{"compound": "hydroxylated (101) face of α-cristobalite SiO₂ with 4.9 OH nm⁻² present as single silanols", "system": "band of the bend of OH bonded to Al and Si (one mode per cell) at the reacting site before the step Al-O-H* + HfCl4 → Al-O-HfCl3* + HCl (earlier: AlMe3 monomer binds at O-H and loses Me as CH4, then H2O replaces the grafted group's Me with OH, releasing CH4 (twice)), cell area 1.6 nm²", "method": "r2SCAN+rVV10", "remark": "not checked against measurements", "out-of-plane IR intensity per cell [km/mol]": 230}
{"compound": "m-zirconia", "system": "substitutional Se on the O site, O site with 3 Zr ligands, mean bond length 2.09 Å, net spin moment 0 μB when the charge is 0 and 1 μB when it is -1", "method": "DFT-HSE06", "remark": "such values missed their lab check", "lattice relaxation energy in charge state 0, starting from the relaxed structure of charge state -1 [eV]": 0.83, "Huang–Rhys S of the final charge state 0 after a vertical transition at the geometry of charge state -1": 18, "effective phonon frequency ħΩ for charge state 0 in the 0/-1 configuration coordinate diagram [meV]": 39, "effective phonon frequency ħΩ for charge state -1 in the 0/-1 configuration coordinate diagram [meV]": 34}
{"compound": "cubic ordered AlSb₀.₇₅As₀.₂₅", "space_group": "P4̄3m", "system": "substitutional Ca on the Al site, ordered phase of the alloy", "method": "r2SCAN+rVV10", "closest calcium–arsenic distance, charge state 0 [angstrom]": 2.76, "magnitude of the Ca displacement from its lattice site for defect charge 0 [angstrom]": 0.66, "closest calcium–arsenic distance, charge state -1 [angstrom]": 2.77, "magnitude of the Ca displacement from its lattice site for defect charge -1 [angstrom]": 0.36}
{"compound": "wurtzite gallium nitride", "system": "Mn–In defect pair (Mn_Ga–In_Ga), charge 0, spin 2, about Cs symmetry, nucleus: Mn with 4 N at 1.92 to 2.03 Å, part of the defect and with the most spin", "method": "PBEsol on HSE06 geometries", "remark": "transition-metal guests' couplings missed their lab check; the orbital term is left out, and may be large", "⁵⁵Mn isotropic hyperfine coupling constant [MHz]": -83.5, "⁵⁵Mn dipolar HFC constant (A∥ − A_iso)/2 [MHz]": 18.5}
{"compound": "amorphous Ga-Zn-O with Ga:Zn = 2:1", "system": "Ga atom (with a share of the trapped electrons; neighbours O at 1.93, 1.94 and 1.96 Å; nearest metal Ga at 2.58 Å; 3.93 Å from the defect) at interstitial H (charge -1; as a hydroxyl; nearest metals Ga at 2.5 Å, Zn at 2.5 Å, Zn at 2.5 Å, Ga at 3.0 Å and Ga at 3.0 Å)", "method": "LAK ΔSCF on r2SCAN geometries", "remark": "not checked against measurements; a learned potential made the glass; metals trap two of the electrons; includes a lasting rearrangement of the glass; without the cell's charged background, about 0.2 eV higher per unit of positive charge", "Ga 2p core-level binding energy shift relative to the Ga average in the defect-free film [eV]": 0.05}
{"compound": "nitrogen on the oxygen site with added hydrogen near the interface of a-Al₂O₃ on a-InGaZnO₄", "system": "in the amorphous Al₂O₃, 2.7 Å away from interface 1", "method": "TASK", "remark": "one site in one model; one charge is only metastable; the glass itself may hold the carrier; the passivant doesn't stay bonded at the defect; includes a wider rearrangement of the stack; the same calculation in HSE06 missed its lab check", "(+2/+1) charge transition level above the a-InGaZnO₄ VBM [eV]": 0.18}
{"compound": "aqueous oxidation of the Si-Si bond of Si(NH2)3-SiH3 (a cluster model of silicon-rich nitride) by HO2⁻", "system": "multistep oxidation in 1 M etchant with 3 extra explicit solvent waters", "method": "ωB97M-V/C-PCM//B3LYP-D4", "remark": "this method missed its lab check", "reactant-complex free energy at 25 °C, referenced to the free reactants [kJ/mol]": 28.1, "ΔG‡(TS1) vs. separated reactants (Si–O formation, 25 °C) [kJ/mol]": 38.2, "Gibbs free energy of the intermediate (adduct) relative to the separated reactants at 25 °C [kJ/mol]": 21.5, "G(TS2) − G(separated reactants) at 25 °C (TS2: Si–O formation, Si–Si and O–O cleavage) [kJ/mol]": 27.7, "relative Gibbs energy of the post-reaction complex (25 °C, separated reactants as zero) [kJ/mol]": -548.5}
{"compound": "free-standing (1̄11) slab of monoclinic (P21/c) Hf₀.₅Zr₀.₅O₂ with 6 cation layers", "system": "Hf and Zr in alternate planes, with 2 H2O taken up on each face, doped with 1 Ti for Hf per 44 Å² cell, dopants in the second cation layer at the face with the higher vacuum level before doping", "method": "PBEsol on r2SCAN+rVV10 geometries", "remark": "not checked against measurements", "dopant solution energy (rutile TiO₂ consumed, monoclinic HfO₂ formed) [eV per Ti]": 0.299}
{"compound": "an α-In2Se3-type monolayer of AlInS2Se (S-Al-Se-In-S from the bottom)", "system": "the polar form is the one with its fourfold metal below, in a form that is polar, but stacked as AbBaC, on its own relaxed lattice", "method": "r2SCAN+rVV10", "remark": "not checked against measurements", "energy difference ΔE with respect to the polar phase [meV per 5-atom cell]": -12.48}
{"compound": "Sc-W co-doped Pbcn ZrO₂ (12.5 cat.% Sc, 6.25 cat.% W)", "system": "0 GPa, Zr₂₆Sc₄W₂O₆₄ quasirandom supercell, single configuration", "method": "r2SCAN+rVV10", "volume per cation site [Å^3]": 36.32}
{"compound": "single adsorbed copper atom on a pseudomorphic copper double layer supported on W(110)", "method": "r2SCAN+rVV10", "remark": "the added element's arrangement is assumed", "distance to the closest Cu atom at the transition state for the easiest surface hop [angstrom]": 2.33, "height above the topmost atom of the clean surface at the saddle point of the lowest-barrier hop [angstrom]": 0.74, "QTAIM (Bader) charge at the saddle point of the lowest-barrier hop [e]": -0.10, "abs(m_s) of the adatom from Hirshfeld partitioning, saddle point of the lowest-barrier hop [μ_B]": 0.00}
{"compound": "zinc-blende InAs", "space_group": "F-43m", "system": "interstitial Co", "method": "r2SCAN+rVV10", "remark": "a lower state may be missing", "number of unpaired electrons per defect of charge +2": 3, "number of unpaired electrons per defect of charge +1": 2, "Co local moment for q = +2 (PAW sphere) [μ_B]": 2.19, "Co local moment for q = +1 (PAW sphere) [μ_B]": 1.85}
{"compound": "hexagonal ZrB₂ (zirconium diboride)", "space_group": "P6/mmm", "system": "Cl at a vacancy trap on the Zr sublattice", "method": "r2SCAN+rVV10 on rescaled r2SCAN geometries", "remark": "not checked against measurements", "base-10 logarithm of the number of vacancies per host atom needed to bind half of the chlorine atoms at 100 °C": -100.8, "base-10 logarithm of the number of vacancies per host atom needed to bind half of the chlorine atoms at 400 °C": -56.5, "base-10 logarithm of the number of vacancies per host atom needed to bind half of the chlorine atoms at 800 °C": -36.0}
{"compound": "SiO2 on Si(110)", "system": "O atom (bonded to 2 Si at 1.61 to 1.63 Å with an angle of 160°; 3.5 Å from the defect's centre; 2.8 Å into the amorphous SiO2 from the interface) at a Si dangling bond (backed by two O and one Si) with added SH (charge 0; 2.1 Å into the amorphous SiO2 from the interface) in a stack", "method": "PBEsol ΔSCF on HSE06 geometries", "remark": "atoms' shifts narrowly missed their lab check; one small model of the interface", "O 1s core-electron binding energy shift (ΔCEBE), zeroed at the interior average of the amorphous SiO₂ film without the defect [eV]": -0.06, "O 1s core-level shift in the initial-state approximation, relative to the average for atoms inside the amorphous SiO₂ in the absence of the defect [eV]": 0.20, "core-hole relaxation contribution to the O 1s chemical shift vs. the defect-free a-SiO₂ interior average [eV]": -0.26}
{"compound": "CdI2-type hafnium disulfide", "system": "substitutional Mn on the Hf site", "method": "r2SCAN+rVV10 with HSE06 band edges", "remark": "this method missed its lab check on levels", "zero-phonon energy for hole capture at a centre of charge -1 [eV]": 1.05, "relaxation energy for hole capture in charge state -1 [eV]": 0.50, "average phonon energy for hole capture in charge state -1 [meV]": 28, "lower-bound Huang-Rhys factor for capture of a hole by the defect with charge -1": 17.9, "classical activation energy for non-radiative capture of a hole by the defect with charge -1 [eV]": 0.15, "emission FWHM at 300 K for hole capture in charge state -1 [eV]": 0.40}
{"compound": "4H-SiC", "space_group": "P63mc", "system": "Cl on C's site next to N on C's site, 4H polytype, charge +1, spin 1/2, on the hexagonal site of C and the hexagonal site of C, about C1 symmetry, nucleus: Si with 4 C at 1.88 to 1.90 Å and 1 Si at 2.64 Å, 2.64 Å from the atom with the most spin", "method": "DFT-HSE06", "remark": "the isotropic part lacks core polarization", "A_iso(²⁹Si) [MHz]": -21.7, "axial spin-dipolar term b of the ²⁹Si A-tensor (A∥ = a_iso + 2b) [MHz]": -1.48}
{"compound": "C* on Ir(211) with 5.5 pre-adsorbed O* per nm²", "system": "surface cell area 1.09 nm²", "method": "RPBE//rev-vdW-DF2", "remark": "the same calculation in rev-vdW-DF2 missed its lab check on clean surfaces", "formation energy ΔE_f with respect to gaseous CH₄ and H₂ [eV]": 1.79, "change in adsorbate binding energy from the clean surface (positive = weakened, negative = strengthened) [eV]": 0.21}
{"compound": "Pd2Si", "space_group": "P-62m", "system": "Mo migration by the interstitial mechanism", "method": "DFT-r2SCAN", "remark": "not checked against measurements; a lower, disordered structure isn't counted; the whole cell distorts, so it may depend on the cell's size", "migration barrier within the (001) plane [eV]": 1.98, "dissolution energy of Mo at the rate-limiting saddle point (reference: bulk molybdenum) [eV]": 4.24}
{"compound": "the gas-phase protolysis MoO2I2 + HN(CH3)2 → MoO2(N(CH3)2)I + HI", "method": "ωB97X-D3(BJ)", "r(Mo–N) for the bond formed in the first product [angstrom]": 1.89, "Mayer bond order (MBO) of the newly formed Mo–N bond in the first product": 1.06, "Hirshfeld atomic charge of molybdenum in product 1 [e]": 0.81, "H–I internuclear separation for the new bond in the second-listed product [angstrom]": 1.61, "Mayer's bond order for the new hydrogen-iodine bond in the second-listed product": 0.99}
{"compound": "tetragonal Ta₄N₅", "space_group": "I4/m", "system": "substitutional Ir on the N site, lowest-energy inequivalent site", "method": "DFT-r2SCAN", "QTAIM atomic charge q(Ir) [e]": -0.97, "magnetic moment on the Ir atom [μ_B]": 0, "relaxation volume ΔV_rel [Å^3]": 8.2, "minimum Ir-N distance [angstrom]": 2.47, "minimum Ir-Ta distance [angstrom]": 2.52}
{"compound": "In-Ga-Zn oxide (amorphous, 2:3:1 metal atomic ratio)", "system": "O atom (bonded to 3 In and 1 Zn; 2.91 Å from the defect) at interstitial H (charge -1; as H on metal; nearest metals In at 1.9 Å, In at 2.0 Å, Ga at 2.7 Å, In at 3.1 Å and Zn at 3.2 Å)", "method": "DFT-r2SCAN", "remark": "such values missed their lab check; a learned potential made the glass; usually not the lowest form at this charge; includes a lasting rearrangement of the glass", "¹⁷O quadrupolar coupling constant C_Q [MHz]": 3.42, "electric field gradient asymmetry parameter": 0.74}
{"compound": "polar orthorhombic (Pca21) ZrO2 with Zn on 3.12% of the cation sites and compensating vacancies on 1.56% of the O sites", "system": "clamped to the polar phase's (111) plane at 0% biaxial strain, in its own lowest orientation, one quasi-random Zr31ZnO63 cell", "method": "r2SCAN+rVV10", "mean net Bader charge of Zn [e]": 1.36, "mean net Bader charge of Zr [e]": 2.69, "mean net Bader charge of O [e]": -1.34}
{"compound": "silicon vacancy near the interface between SiO₂ and Si₀.₇₅Ge₀.₂₅(110) strained to the Si lattice", "system": "0.8 Å deep on the Si₀.₇₅Ge₀.₂₅ side of interface 1, 1 O + 3 Si nearest neighbours, E_F = E_VBM(Si₀.₇₅Ge₀.₂₅), referenced to elemental Si", "method": "DFT-HSE06", "remark": "one site in one model; includes a wider rearrangement of the stack; not converged with the cell's size; not checked against measurements", "E^f (q = +2) [eV]": 2.67}
{"compound": "O vacancy near the interface in Al₂O₃/SiO₂/Si(001)", "system": "1.4 Å into the amorphous SiO2 from interface 4, the lower (001) face of Si against SiO2, at a site bonded to 2 Si, Fermi level at the VBM of Si, against O2 molecules", "method": "DFT-r2SCAN", "remark": "one site in one model; includes a wider rearrangement of the stack; not checked against measurements", "E^f (q = +2) [eV]": 6.85}
{"compound": "monoclinic HfO₂(010) with molybdenum(110) top and bottom electrodes", "system": "O atom (bonded to 1 Al at 1.93 Å, 2 Hf at 2.10 to 2.16 Å and 1 Mo at 2.33 Å; bonded to the added Al; 1.6 Å into the monoclinic HfO2(010) from the electrode's outer plane) at Al on Mo's site (in the electrode's outer plane) in a stack", "method": "r2SCAN ΔSCF", "remark": "atoms' shifts narrowly missed their lab check; one small model of the interface", "defect-induced shift in the O 1s binding energy of the same atom [eV]": 0.22}
{"compound": "reaction RhO(EtCp)* → Rh(EtCp)* + O* on Rh(100)", "method": "harmonic transition-state theory on RPBE//rev-vdW-DF2", "log10(k_rev/s⁻¹) at 300 °C, per site at unit coverages": 2.3}
{"compound": "amorphous In2O3", "system": "In atom (neighbours O at 2.04, 2.09, 2.12 and 2.12 Å; nearest metal In at 3.10 Å; 3.42 Å from the defect) at interstitial H (charge +1; as a hydroxyl; nearest metals In at 2.6 Å, In at 2.6 Å, In at 2.6 Å, In at 2.7 Å and In at 2.8 Å)", "method": "r2SCAN ΔSCF", "remark": "not checked against measurements; a learned potential made the glass; without the cell's charged background, about 0.2 eV higher per unit of positive charge", "In 3d core-level binding energy shift relative to the In average in the defect-free film [eV]": 0.41}
{"compound": "amorphous InGaZnO₄ surface with OH at an areal density of 6.9 nm⁻²", "system": "Cl atom (in Cl2Si; bonded to Si; one of 2 alike) of the adsorbed product of the step O-H* + O-SiCl3* → (O)2SiCl2* + HCl (earlier: SiCl4 binds at O-H and loses Cl as HCl), adsorbed at a surface density of 0.86 × 10¹⁴ per cm²", "method": "r2SCAN ΔSCF on r2SCAN+rVV10 geometries", "remark": "its lab check passed, but had no case like this; one small patch, and a learned potential made the glass; the surface is metastable, as it has a lower form; the product may have lower forms", "binding energy E_b of the chlorine 2p3/2 level with respect to the vacuum level of the surface without adsorbates (calibrated to one measured line) [eV]": 204.84}
{"compound": "aminated m-HfO₂(001) with 3.8 bridging NH₂/nm² and 3.8 bridging OH/nm²", "system": "C atom (in C6O6W; bonded to O and W; C-O 1.15 Å, C-W 2.02 Å) of reacted W(CO)6 (turned into C6H2NO6W (with NH2 from the slab, on Hf)), adsorbed at a surface density of 0.95 × 10¹⁴ per cm²", "method": "PBEsol ΔSCF on r2SCAN+rVV10 geometries", "remark": "its lab check passed, but had no case like this; the surface is metastable, as it has a lower form; other products may be lower", "binding energy E_b of the carbon 1s level with respect to the vacuum level of the surface without adsorbates (calibrated to one measured line) [eV]": 290.86}
{"compound": "cubic strontium titanate", "system": "substitutional Au on the Sr site", "method": "DFT-HSE06", "remark": "this charge state isn't settled", "closest gold–oxygen distance, charge state +3 [angstrom]": 1.98, "magnitude of the Au displacement from its lattice site for defect charge +3 [angstrom]": 0.66, "closest gold–oxygen distance, charge state +1 [angstrom]": 1.98, "magnitude of the Au displacement from its lattice site for defect charge +1 [angstrom]": 1.45, "closest gold–oxygen distance, charge state -1 [angstrom]": 2.62, "magnitude of the Au displacement from its lattice site for defect charge -1 [angstrom]": 0.05}
{"compound": "otherwise H-covered Si(110)", "system": "band of the Si-H stretch of SiH bonded to Ge and two Si (one mode per cell) at the reacting site after the step Br* + H* → HBr(g) (at two bonded surface atoms (Ge-Br and Ge-H)), 1.3 nm² cell", "method": "DFT-PBEsol", "remark": "not checked against measurements; the product may have lower forms", "out-of-plane IR intensity per cell [km/mol]": 6.7}
{"compound": "In-Ga-Zn oxide (amorphous, 1:1:2 metal atomic ratio)", "system": "O vacancy with one H 4.7 Å away (charge 0; as H on metal; the missing O was bonded to 1 In and 2 Zn; the metals nearest to the vacant site are In at 1.6 Å, Zn at 2.2 Å, Zn at 2.4 Å, Zn at 3.1 Å and Ga at 3.4 Å)", "method": "LAK on r2SCAN geometries", "remark": "not checked against measurements; a learned potential made the glass; it may ionize in a larger cell; this form is never the stable one in HSE06", "overall ESR hyperfine broadening from In, Ga and H nuclei (standard deviation σ) [mT]": 347.9, "root-mean-square width of the entire electron spin resonance spectrum arising from indium, gallium and hydrogen hyperfine interactions (neglecting the nucleus that broadens it most) [mT]": 27.3, "PR_spin (fraction of cell, ≈160 atoms)": 0.046}